Computed values

[DFT (r2SCAN)] wz-Al0.67Sc0.33N with a cation-site La concentration of 16.7%, (0001)-oriented film at -2% biaxial strain, single Al24Sc16La8N48 special quasirandom structure (remark: the same calculation in r2SCAN+rVV10 missed its lab check): in-plane optical dielectric constant (perpendicular to c) = 5.82, ion-clamped dielectric constant parallel to c = 5.92
[ωB97M-V//ωB97X-D3(BJ)] gaseous Sn(NH2), name: amidotin: Sn 5p character of the vertically ionized orbital = 96 %, r_rms (ionized orbital, vertical ionization) = 1.9 Å
[r2SCAN+rVV10//rev-vdW-DF2] Ta(N(CH3)2)5 on Al-terminated Al3Ta(110) (remark: the same calculation in rev-vdW-DF2 missed its lab check): adsorption energy (negative values indicate binding) = -0.88 eV, ΔEf [Ta(s), CH4(g), NH3(g), H2(g) reference] = 8.76 eV
[HSE06 ΔSCF on r2SCAN+rVV10 geometries] (NH2 + H)/AlN(10-10) (one Al-NH2 bond per top Al, one N-H bond per top N), Hf atom (in C6H18HfN3; bonded to 3 N, and to 2 N of the surface) of the adsorbed product of the step N-H* + Hf(NMe2)4 → N-Hf(NMe2)3* + HNMe2, surface coverage 1.08 nm⁻² (remark: its lab check passed, but had no case like this; its calibration, in a metal, may not carry over; the product may have lower forms; less sure for a transition metal in a compound): Hf 4f7/2 binding energy (referenced to the vacuum level of the adsorbate-free surface, calibrated to one measured line) = 19.01 eV
[HISS] self-trapped holes (a peroxide at charge +2) in amorphous InGaZnO4 of low density (4.75 g/cm³), on atoms within a few Å of an O site at the top of the valence band, originally bonded to Zn at 1.85 Å, Zn at 1.91 Å, In at 2.08 Å (remark: a learned potential made the glass; not checked against measurements, and a related check on crystals missed; a single hole may be bound too weakly; one site in one model; includes a lasting rearrangement of the glass): trap depth Ec − Et (2+/+) = 2.37 eV, trap depth Ec − Et (+/0) = 2.58 eV, trap level Et − Ev (2+/+) = 1.22 eV, trap level Et − Ev (+/0) = 1.01 eV
[DFT (PBEsol)] the hcp Ru(0001) / D513 Cu2Al3(11-20) junction, listed from the bottom up, matched at 11:2 surface cells, strained by up to 2%, each crystal's close-packed rows turned from the last one's by 1° (remark: the same calculation in r2SCAN missed its lab check; an idealized interface): W_adh, Cu2Al3 on Ru = 4.00 J m-2
[LAK on r2SCAN geometries] amorphous In-Zn-O with In:Zn = 1:2, O atom (bonded to 3 In and 1 Zn; to 2 In and 1 Zn without the defect; 2.65 Å from the defect) at an O vacancy (charge +2; the missing O was bonded to 2 In and 2 Zn; nearest metals In at 2.2 Å, Zn at 2.3 Å, Zn at 2.4 Å, In at 2.6 Å and Zn at 3.4 Å) (remark: such values missed their lab check; a learned potential made the glass; includes a lasting rearrangement of the glass): ¹⁷O C_Q = -2.19 MHz
[r2SCAN with HSE06 band edges] CuAu-ordered Ga0.5Al0.5As, Na_{Ga} center, atomically ordered alloy: maximum stable charge state, q_max = 0.00 e, lowest value of q among the stable charge states = -2 e